Simulation summary

formula & symmetry & system & functional & remark & result \\
\hline
fluorite-type SrF2(111) slab & - & film thickness 13.2 Å & HSE06@PBE & - & computed band gap 8.4 eV \\
AlScN2 & R-3m, no. 166 & - & r2SCAN & - & mean electronic relative permittivity 7.104 \\
NiCoSi4(11-20) slab & R-3m, no. 166 & film thickness 7.6 Å & PBE & - & work function 4.9 eV \\
VGeSn(010) slab & Fdd2, no. 43 & film thickness 11.2 Å & rVV10 & - & density of states within about 0.2 eV of the Fermi level 0.903 states/eV per atom; spin polarisation near the Fermi level 11.28 %; largest spin moment on one atom 1.505 μB \\
NiPdSi2 & Pmn2_1, no. 31 & - & SevenNet-0 (machine-learned potential) & doubtful: it relaxed to a cell whose proportions differ from the given one's by over 8% & bulk modulus 150 GPa \\
InAlSc2N4 & P2/m, no. 10 & - & MACE-MPA-0 (machine-learned potential) & - & bulk modulus 201 GPa \\
RhO2 & P42/mnm & (001) surface, 9.3 Å film & PBEsol & - & work function 5.5 eV \\
In4Na3KTe8 & P422, no. 89 & - & r2SCAN & - & hole mass (harmonic mean over directions) 0.545 m_e; energy of mixing from KInTe2 and NaInTe2 in the I4/mcm structure 3.218 meV/atom \\
SnGeS4 & P-3m1, no. 164 & S-site Sb (next to 3 Ge), 1/16 substitution & PET-OMat-S (machine-learned potential) & doubtful: it includes the strain energy of another functional's geometry & substitution energy 1.4 eV \\
MgPbO2 & P4/nmm & (100) surface, 9.6 Å film & r2SCAN & doubtful: it includes the strain energy of another functional's geometry & surface energy 0.8 J/m2 \\
TiSiGe(001) slab & P2/c, no. 13 & film thickness 6.0 Å & PBE & - & density of states within about 0.2 eV of the Fermi level 0.694 states/eV per atom \\
Sn2CuAu & P-3m1, no. 164 & - & PET-OMAD-S (machine-learned potential) & - & bulk modulus 85 GPa \\